DFT-PBEsol run on L10 NiPt in #123, (110) slab, 9.5 Å thick finished: density of states within about 0.2 eV of the Fermi energy = 1.610 states/eV per atom, spin polarization around the Fermi energy = -48.13 %, max. atomic spin moment ms = 0.749 μB
DFT-PBE run on δ-tungsten mononitride, neutral N-site vacancy (V(N)), 36 atoms per supercell finished: average outward relaxation of the first-neighbor shell around the defect = -0.031 Å, maximum host-atom displacement = 0.068 Å
DFT-PBEsol run on HgMg3S2Te2 in #156, (11-20) slab, 10.8 Å thick finished: calculated band gap = 1.53 eV
MACE-MPA-0 (machine-learned potential) run on As3Ga2In4P3 in #1 finished: G_Hill = 27.69 GPa, Hill Young's modulus EH = 72.32 GPa, maximum zone-centre vibrational frequency of the computational cell = 319.8 cm⁻¹, ΔE_mix vs. Imm2 In2GaP3 and Imm2 In2GaAs3 = -0.537 meV atom⁻¹, Voigt-Reuss-Hill Poisson ratio ν_VRH = 0.306, empirical-model Hv = 4.180 GPa
SevenNet-0 (machine-learned potential) run on Al3Ga2InN6 in #156, neutral Ga antisite on the Al site (Ga(Al)) (site 1 of 3), 36-atom supercell, elemental reference states finished: formation enthalpy = 1.79 eV
DFT-PBEsol run on Al2PAs in Pmn21, (100) surface, 5.9 Å film finished: electron affinity (EA) = 5.20 eV
r²SCAN+D4 run on ordered GaP0.6As0.4 in #160, (11-20) slab, 7.9 Å thick finished: ionization potential (IP) = 5.45 eV
DFT-PBE run on Cd5SSe2Te2 in #160, Cd-site In (In(Cd)) (next to 1 Se and 3 Te), In doping level: 6.67% finished: length of lattice vector a = 4.479 Å, c-axis lattice parameter = 55.04 Å, ⟨d⟩ from the doped site to its 4 NNs = 2.795 Å, change in cell volume per atom = 1.116 %
DFT-PBEsol run on CNTi4 in #119, (100) slab, 8.3 Å thick finished: γ_surf = 2.04 J m-2
RPBE run on Ag3Cd in #194, (0001) slab, 7.2 Å thick (remark: doubtful) finished: density of states within about 0.2 eV of the Fermi energy = 0.279 states/eV per atom
PET-OMAD-S (machine-learned potential) run on C3Hf3N3TiZr2 in #157 finished: volume per atom = 11.7 Å³/atom
DFT-PBEsol run on Al3Ca4Li5 in #10 finished: ρ = 1.646 g cm⁻³, ⟨dNN⟩ = 3.014 Å, length of lattice vector a = 5.858 Å, lattice parameter b = 5.720 Å, c-axis lattice parameter = 8.311 Å, cell angle beta (conventional cell) = 90.66 degrees
MACE-MPA-0 (machine-learned potential) run on NbNiSi in #131 finished: G_Hill = 36.92 GPa, Hill Young's modulus EH = 102.1 GPa, elastic constant C11 = 205.8 GPa, elastic constant C12 = 160.6 GPa, elastic constant C13 = 109.9 GPa, elastic constant C33 = 166.9 GPa
DFT-PBEsol run on TiWCP in P-6m2, neutral C vacancy, 32-atom cell finished: density of states within about 0.4 eV of the Fermi energy = 0.376 states/eV per atom
DFT (r2SCAN) run on In2AlGaP2As2 in Fmm2 finished: G_Hill = 39.37 GPa, Hill Young's modulus EH = 99.81 GPa, ΔE_mix vs. Pmm2 InGaPAs and Pmm2 InAlPAs = 1.069 meV atom⁻¹, Voigt-Reuss-Hill Poisson ratio ν_VRH = 0.268, empirical-model Hv = 5.945 GPa, longitudinal wave velocity of the polycrystalline aggregate = 5.180 km/s
PBE+rVV10L run on epsilon-gallium monotelluride, sheet, 2 monolayers (remark: doubtful) finished: electron affinity (EA) = 4.00 eV
DFT (r2SCAN) run on Au2Ca2Pb in #127, (100) slab, 7.9 Å thick (remark: doubtful: it includes the strain energy of another functional's geometry) finished: γ_surf = 0.84 J m-2
DFT-PBE run on NaBiS2 (sodium bismuth disulfide) in #166, (11-20) slab, 16.1 Å thick (remark: doubtful: it includes the strain energy of another functional's geometry) finished: γ_surf = 0.42 J m-2
rigid-ion Morse (force field) run on ZrGeO4 (zirconium orthogermanate) in #65, (010) slab, 6.7 Å thick finished: γ_surf = 2.03 J m-2
DFT-PBEsol run on CaHfPt2 in #38, (010) slab, 6.8 Å thick (remark: doubtful: it includes the strain energy of another functional's geometry) finished: γ_surf = 1.52 J m-2
WC run on NiSi2Ti in #31, (100) slab, 7.6 Å thick (remark: doubtful: it includes the strain energy of another functional's geometry) finished: γ_surf = 1.60 J m-2
PBE+D3(BJ) run on HfSeTe in #156, sheet, 3 monolayers finished: cleavage energy = 0.48 J m-2
PET-OMat-S+D3(BJ) (machine-learned potential) run on ZnAlInSe4 in I-4 finished: ΔHf = -0.68 eV per atom
LAK run on As2Ga2In3P3 in #8, neutral In-site vacancy (V(In)) (next to 4 P), 30 atoms per supercell finished: calculated maximum gap around the Fermi energy = 0.343 eV, calculated HOMO-LUMO gap = 0.000 eV
hybrid DFT (HSE06) run on Hf3S4Se4Zr in #6, sheet, 2 monolayers finished: calculated direct band gap = 1.375 eV
optB88-vdW run on PtS2 (platinum disulphide) in #164 (remark: doubtful: it relaxed to a cell whose proportions differ from the given one's by over 8%) finished: calculated band gap = 0.37 eV; vs expt.: band gap 0.95 eV
AM05 run on Ni3Al4 in C2/m, (001) surface, 9.1 Å film finished: calculated band gap = 0.00 eV
SevenNet-l3i5 (machine-learned potential) run on BrO2PbSb in #107, neutral Pb antisite on the Sb site (Pb(Sb)), 25-atom supercell, elemental reference states finished: formation enthalpy = -0.40 eV
DFT-PBEsol run on AsLi2Mg2P in #115 (remark: doubtful) finished: εs = 12.0
DFT-PBE run on AlGa2In3N6 in #156, neutral N-site vacancy (V(N)) (site 2 of 6), 36-atom supercell, elemental reference states finished: formation enthalpy = 1.05 eV
DFT-PBEsol run on In3Sr in #194 (remark: doubtful) finished: density of states within about 0.2 eV of the Fermi energy = 0.482 states/eV per atom
DFT-PBEsol run on AlGa2InO6 in #8, Ga-site Co (Co(Ga)) (site 1 of 2), substitution level 1/6 finished: calculated maximum gap around the Fermi energy = 0.660 eV, calculated HOMO-LUMO gap = 0.141 eV